Simulation summary

compound	symmetry	case	method	remark	result
rock-salt ZnO	Fm-3m	iron incorporated on the zinc sublattice, 1/16 substitution	DFT-r2SCAN	doubtful: the moment doesn't fit the electron count, so bands are partly filled on this k-mesh	total spin moment ms of the cell 4.406 μ_B; maximum local spin moment 3.744 μ_B
PdBaGe (001)	P213	10.1 Å thick	WC	-	work function Φ 2.55 eV
WOF3	Cmcm	sheet, 1 layer	MS-PBEl	-	work function Φ 5.43 eV
TiMnRuSn	F-43m	(110) surface, 6.5 Å film	DFT-r2SCAN	doubtful	net magnetization 0.79 Bohr magnetons per atom
Rh2LaSrN2	P-4m2	phosphorus incorporated on the nitrogen sublattice, 1/8 substitution	mBEEF	-	DOS within ~0.4 eV of EF 0.394 states/eV per atom
Cu2CaAs2 (100)	P4/nmm	8.2 Å thick	DFT-HSE06	-	DOS within ~0.2 eV of EF 0.372 states/eV per atom
ZnIr3Fe2 (101)	P4/mmm	10.4 Å thick	PBEsol+DMFT	-	largest persistent d-electron local moment in the paramagnet 2.504 μ_B; largest instantaneous d-shell magnetic moment 2.769 μ_B
NiAs-type IrSb (11-20)	-	10.0 Å thick	DFT-PBEsol	-	surface energy 1.27 J/m²
Mo9Ta2	P-1	-	DFT-HSE06	-	DOS within ~0.4 eV of EF 0.385 states/eV per atom
HfAs	R3m	neutral As vacancy (site 2 of 2), 28-atom cell, Hf-rich	WC	doubtful: it includes the strain energy of another functional's geometry	formation enthalpy 1.48 eV
Pd2Ni2GeSi	P4mm	Fe substituting for Ni, 1 in 8	r²SCAN+rVV10	-	DOS within ~0.4 eV of EF 0.306 states/eV per atom
AlNbZrC	P63mc	indium incorporated on the aluminum sublattice, 1/8 substitution	DFT-r2SCAN	-	substitutional energy 0.08 eV
Cd3Zn3Se5Te	P3m1	I substituting for Se (site 2 of 5), 1 in 15	DFT-HSE06	doubtful: it includes the strain energy of another functional's geometry	substitutional energy 1.65 eV
Pd4InSb3	Imm2	-	DFT (LDA)	-	DOS within ~0.2 eV of EF 0.452 states/eV per atom
TaV2Ni	Ama2	-	optB88-vdW	-	calculated Eg 0.00 eV
stannite ZnCu2GeTe4	-	tantalum incorporated on the zinc sublattice, 1/4 substitution	WC	doubtful: it includes the strain energy of another functional's geometry	substitutional energy 1.82 eV